We ran r²SCAN+U on tetragonal SrLa₂Mn₂O₇ (I4mm, #107) and found that its formation energy is -3.0 eV per atom. We ran r2SCAN on orthorhombic Hf₃S (Cmcm, #63) and found that its formation energy is -0.8 eV per atom. We ran r2SCAN on Hf3ZrSi4 (Pm) and found that its formation energy is -0.9 eV per atom. When ScPd2AuZn2 (P-3m1) is calculated with r2SCAN, the formation energy is -0.6 eV per atom. We ran r2SCAN on rhombohedral Pt₃Ga₂S₂ (R3̄m, #166) and found that its formation energy is -0.4 eV per atom. We ran r²SCAN+rVV10 on monoclinic CH₈GaN (C2/c, #15) and found that its formation energy is -0.1 eV per atom. When triclinic AcTaON₂ (P1, #1) is calculated with r2SCAN, the formation energy is -2.2 eV per atom. We ran r2SCAN on orthorhombic CaMg₃Pd (Cmmm, #65) and found that its formation energy is -0.4 eV per atom.